First-principles data

compound & symmetry & system & functional & result \\
\hline
TaW6Mo & R-3m & +4.5% shear strain between [0001] and [1-100] & r²SCAN & electronic density of states near the Fermi level (within about 0.2 eV) 0.362 states/eV per atom; E$_{strain}$ 16.27 meV/atom; τ 7.027 GPa \\
SnGe2O6 & C2 & - & HSE06@PBE & computed E$_{gap}$ 4.37 eV \\